Computed values

| Compound | Symmetry | Functional | Longitudinal sound velocity v_l (polycrystalline) [km/s] | Polycrystalline transverse sound velocity [km/s] | Debye characteristic temperature from elastic data [K] |
|---|---|---|---|---|---|
| Mo₅Si₂W | P4̄m2 | PBEsol | 6.671 | 3.690 | 502.9 |